First-principles data

GeInNa in F-43m, #216, neutral vacant In site (Va_In), 24-atom host supercell, chemical potentials taken from the elemental phases by HSE (remark: doubtful: it includes the strain energy of another functional's geometry) => formation energy 2.57 eV